hybrid DFT (HSE06) run on tetragonal Pd2PtAl [P4/mmm] (remark: doubtful: it includes the strain energy of another functional's geometry) finished: mixing energy relative to Pt3Al and Pd3Al in the Pm-3m structure = 5.992 meV atom⁻¹